Calculated properties

Formula & Symmetry & System & observed & Method & Result \\
\hline
NiSi & Pmmn & - & NiSi (Pnma): Young's modulus = 132 GPa (average for polycrystalline thin film) & optB88-vdW & density of states N(E) averaged over approximately E_F ± 0.2 eV 0.303 states/eV per atom; average Fermi velocity 5.750 10⁵ m/s; Hill-averaged shear modulus G_H 54.03 GPa; modulus of elasticity (Hill average) 144.5 GPa; Poisson's ratio ν_H in the Hill approximation 0.338; aggregate compressional wave velocity V_P 6.049 km/s \\
BaGe & Cmcm & +1% uniaxial strain along [100] & - & PBE+D3(BJ) & density of states N(E) averaged over approximately E_F ± 0.2 eV 0.320 states/eV per atom; average Fermi velocity 3.846 10⁵ m/s \\